DFT results

Rb2ScAlF4Cl4 in I4/mmm by GGA-PBEsol → hole effective mass (harmonic mean over directions) 1.561 m_0, Voigt–Reuss–Hill shear modulus 28.29 GPa, Hill-averaged Young's modulus 71.31 GPa, highest Gamma-point phonon wavenumber of the calculated cell 571.1 1/cm, energy relative to the composition-weighted average of RbScF₂Cl₂ and RbAlF₂Cl₂ in their P4/mmm forms -12.74 meV/atom, νH 0.260
rock-salt gallium telluride, S-on-Te substitution (S_Te), substitution level 1/27 by MACE-MPA-0 (machine-learned potential) → substitutional energy -0.13 eV